Calculated properties

Q: What does DFT-HSE06 give for a Ga vacancy near the interface of pseudomorphic Al0.5Ga0.5N on GaN(0001) (1.0 Å into the GaN from interface 1, the Ga face, (0001), of GaN against Al0.5Ga0.5N, at a site bonded to 4 N) (remark: one site in one model; a metastable level; the defect moves or rebonds away from this site; includes a wider rearrangement of the stack; this method missed its lab check; includes rebonding)?
A: The vertical trap level above EV of GaN, charge state +3 → +2 is 2.13 eV, the reorganisation energy released in charge state +2 after vertical charge transition from +3 is 1.19 eV, the vertical trap level above EV of GaN, charge state +2 → +3 is -0.24 eV, the reorganisation energy released in charge state +3 after vertical charge transition from +2 is 1.18 eV and the mass-weighted distortion ΔQ (+3/+2) is 13.4 amu^½ Å.

Task: estimate the DFT-HSE06 result for Ga-on-Al substitution close to the Al2O3/GaN(0001) heterointerface (1.1 Å into amorphous Al2O3 from interface 2 (N face, (000-1), of GaN), site bonded to 1 N + 4 O) (remark: one site in one model; one charge is only metastable; this method missed its lab check; includes rebonding).
Answer: vertical trap level above EV of GaN, charge state +1 → 0 1.44 eV, reorganisation energy released in charge state 0 after vertical charge transition from +1 1.46 eV and mass-weighted distortion ΔQ (+1/0) 4.9 amu^½ Å

Q: What does DFT-HSE06 give for V_N defect in the interface region of Al2SiO5 on GaN(0001) (depth 0.8 Å in GaN, interface 2 = N-polar (000-1) GaN meeting Al2SiO5, 3 Ga + 1 Si nearest neighbours) (remark: one site in one model; a metastable level; includes a wider rearrangement of the stack; this method missed its lab check)?
A: The vertical trap level above EV of GaN, charge state +2 → +1 is 1.82 eV, the reorganisation energy released in charge state +1 after vertical charge transition from +2 is 1.12 eV, the vertical trap level above EV of GaN, charge state +1 → +2 is -0.21 eV, the reorganisation energy released in charge state +2 after vertical charge transition from +1 is 0.91 eV and the mass-weighted distortion ΔQ (+2/+1) is 3.8 amu^½ Å.